Simulation summary

Compound & Symmetry & Theory & Result \\
\hline
B3 H12 N3 & Pbcm & r²SCAN+rVV10 & ⟨q_Bader⟩(N) -1.58 e; ⟨q_Bader⟩(H) -0.12 e; ⟨q_Bader⟩(B) 2.06 e \\
Ca2 Sr1 & P-3m1 & DFT-r2SCAN & ⟨q_Bader⟩(Sr) 0.49 e; ⟨q_Bader⟩(Ca) -0.24 e \\
Cl6 Cr1 Ti1 Tl1 & C2/c & r²SCAN+U+rVV10 & ⟨q_Bader⟩(Tl) 0.80 e; ⟨q_Bader⟩(Cr) 1.40 e; ⟨q_Bader⟩(Ti) 1.92 e; ⟨q_Bader⟩(Cl) -0.69 e \\
Cu1 Ga5 Rh6 & Cmmm & DFT-r2SCAN & ⟨q_Bader⟩(Rh) -0.60 e; ⟨q_Bader⟩(Cu) 0.22 e; ⟨q_Bader⟩(Ga) 0.68 e \\
MgAuZn2 & Pmmn & DFT-r2SCAN & ⟨q_Bader⟩(Mg) 1.61 e; ⟨q_Bader⟩(Au) -1.48 e; ⟨q_Bader⟩(Zn) -0.06 e \\
Cd1 Cs2 Se4 Si1 & Fddd & r²SCAN+rVV10 & ⟨q_Bader⟩(Cs) 0.82 e; ⟨q_Bader⟩(Cd) 0.72 e; ⟨q_Bader⟩(Si) 2.20 e; ⟨q_Bader⟩(Se) -1.14 e \\
Ca6 In1 Pd5 & Immm & DFT-r2SCAN & ⟨q_Bader⟩(Ca) 1.33 e; ⟨q_Bader⟩(Pd) -1.42 e; ⟨q_Bader⟩(In) -0.85 e \\
Y12Al7As & I4/mcm & DFT-r2SCAN & ⟨q_Bader⟩(Y) 1.40 e; ⟨q_Bader⟩(Al) -2.11 e; ⟨q_Bader⟩(As) -1.98 e \\
Ge1 Mo1 Ni1 & Pnma & DFT-r2SCAN & ⟨q_Bader⟩(Mo) 0.64 e; ⟨q_Bader⟩(Ni) -0.29 e; ⟨q_Bader⟩(Ge) -0.35 e \\
Ga1 Pt5 Sn1 & P4/mmm & DFT-r2SCAN & ⟨q_Bader⟩(Pt) -0.43 e; ⟨q_Bader⟩(Ga) 0.88 e; ⟨q_Bader⟩(Sn) 1.29 e \\
ordered Hg0.25Zn0.75O & Pmn21 & DFT-r2SCAN & ⟨q_Bader⟩(Hg) 0.93 e; ⟨q_Bader⟩(Zn) 1.29 e; ⟨q_Bader⟩(O) -1.20 e \\
Ag3 Ga5 & Imm2 & DFT-r2SCAN & ⟨q_Bader⟩(Ag) -0.16 e; ⟨q_Bader⟩(Ga) 0.10 e \\
Nb3 Pt3 Rh2 & Pmmm & DFT-r2SCAN & ⟨q_Bader⟩(Nb) 1.26 e; ⟨q_Bader⟩(Rh) -0.55 e; ⟨q_Bader⟩(Pt) -0.89 e \\
Ga1 Nb1 Pt1 & F-43m & DFT-r2SCAN & ⟨q_Bader⟩(Nb) 1.51 e; ⟨q_Bader⟩(Pt) -1.81 e; ⟨q_Bader⟩(Ga) 0.29 e \\
Bi1 Cu1 S4 Sn1 & Imma & DFT-r2SCAN & ⟨q_Bader⟩(Bi) 1.36 e; ⟨q_Bader⟩(Cu) 0.63 e; ⟨q_Bader⟩(Sn) 1.59 e; ⟨q_Bader⟩(S) -0.89 e \\
Al1 Ca2 F1 O3 & P4/nmm & DFT-r2SCAN & ⟨q_Bader⟩(Ca) 1.60 e; ⟨q_Bader⟩(Al) 2.58 e; ⟨q_Bader⟩(O) -1.63 e; ⟨q_Bader⟩(F) -0.88 e \\